Computed values

We ran HSE06 on a Si dangling bond back-bonded to three C atoms near the SiO$_{2}$/4H-SiC(1$\bar{1}$00) interface (0.3 Å into the 4H-SiC from interface 2, total charge 0, reaction: Si• + H2 → Si-H + H) (remark: one path at one site in one model; this method missed its lab check) and found that its initial-state energy on the reaction path, measured from the bare neutral dangling bond and isolated H$_{2}$ is 0.18 eV, its ΔE$_{TS}$ vs. DB⁰ + H$_{2}$(g) is 0.92 eV and its reaction energy from isolated reactants to isolated products is 0.76 eV.
When a Si dangling bond (backed by three Si, a centre of the Pb family) near the interface of HfO$_{2}$/SiO$_{2}$ bilayer on Si(110) (0.7 Å into the Si from interface 1, the upper (110) face of Si against SiO2, total charge 0, reaction: Si• + H2 → Si-H + H) is calculated with HSE06 (remark: one path at one site in one model; an end point may not be fully relaxed; this method missed its lab check), the initial-state energy on the reaction path, measured from the bare neutral dangling bond and isolated H$_{2}$ is 0.23 eV, the ΔE$_{TS}$ vs. DB⁰ + H$_{2}$(g) is 1.24 eV, the E$_{FS}$ − E(DB⁰) − E(H$_{2}$, gas) is 1.18 eV and the reaction energy from isolated reactants to isolated products is 1.12 eV.
We ran LC-ωPBE on a Si dangling bond (backed by two Si and one Ge, a centre of the Pb family) near the interface of SiO$_{2}$/Si$_{0.75}$Ge$_{0.25}$(001) strained to Si (0.9 Å into the Si0.75Ge0.25 from interface 1, total charge 0, reaction: Si• + H2 → Si-H + H) (remark: one path at one site in one model; the released atom ends up bonded, not free; the same calculation in HSE06 missed its lab check) and found that its initial-state energy on the reaction path, measured from the bare neutral dangling bond and isolated H$_{2}$ is 0.12 eV, its ΔE$_{TS}$ vs. DB⁰ + H$_{2}$(g) is 1.11 eV and its reaction energy from isolated reactants to isolated products is 0.94 eV.
We ran HSE06 on an N dangling bond (backed by three Ga) near the interface of Si3N4 on the polar faces of GaN (0.8 Å into the GaN from interface 2, the N face, (000-1), of GaN against Si3N4, total charge 0, reaction: N• + H2 → N-H + H) (remark: one path at one site in one model; the released atom ends up bonded, not free; the reactants have a lower arrangement; not checked against measurements) and found that its initial-state energy on the reaction path, measured from the bare neutral dangling bond and isolated H$_{2}$ is 0.41 eV.
When an N dangling bond (backed by three Ga) near the interface of SiO2 on the polar faces of GaN (0.8 Å into the GaN from interface 2, the N face, (000-1), of GaN against SiO2, total charge 0, reaction: N• + H2 → N-H + H) is calculated with LC-ωPBE (remark: one path at one site in one model; the reactants have a lower arrangement; not checked against measurements), the initial-state energy on the reaction path, measured from the bare neutral dangling bond and isolated H$_{2}$ is 0.63 eV.
When a Si dangling bond (backed by three Si) near the interface of SiO2 on Si(001) (0.7 Å into the Si from interface 2, total charge 0, reaction: Si• + H2 → Si-H + H) is calculated with HISS (remark: one path at one site in one model; the released atom ends up bonded, not free; an end point may not be fully relaxed; the same calculation in HSE06 missed its lab check), the initial-state energy on the reaction path, measured from the bare neutral dangling bond and isolated H$_{2}$ is 0.02 eV and the reaction energy from isolated reactants to isolated products is 1.04 eV.
When a Si dangling bond (backed by two Si and one Ge, a model of the Pb1 centre) near the interface of SiO$_{2}$/Si$_{0.5}$Ge$_{0.5}$(001) strained to Si (1.0 Å into the Si0.5Ge0.5 from interface 1, total charge 0, reaction: Si• + H2 → Si-H + H) is calculated with r2SCAN+rVV10 (remark: one path at one site in one model; the same calculation in HSE06 missed its lab check), the initial-state energy on the reaction path, measured from the bare neutral dangling bond and isolated H$_{2}$ is 0.02 eV, the ΔE$_{TS}$ vs. DB⁰ + H$_{2}$(g) is 1.24 eV, the E$_{FS}$ − E(DB⁰) − E(H$_{2}$, gas) is 1.16 eV and the reaction energy from isolated reactants to isolated products is 1.32 eV.
When a Si dangling bond (backed by one Ge, one O and one Si) near the interface of HfO2/SiO2 on Si0.5Ge0.5(001) strained to Si (0.4 Å into the Si0.5Ge0.5 from interface 4, the lower (001) face of Si0.5Ge0.5 against SiO2, total charge 0, reaction: Si• + H2 → Si-H + H) is calculated with HISS (remark: one path at one site in one model; the released atom ends up bonded, not free; the same calculation in HSE06 missed its lab check), the initial-state energy on the reaction path, measured from the bare neutral dangling bond and isolated H$_{2}$ is -0.15 eV, the ΔE$_{TS}$ vs. DB⁰ + H$_{2}$(g) is 0.84 eV and the reaction energy from isolated reactants to isolated products is 0.81 eV.